First-principles data

TlBaPO4 (Pnma) / HSEsol / formation energy: -2.5 eV per atom
Pt₃CdO₆ (Cmmm, No. 65) / HSE / formation energy: -0.7 eV per atom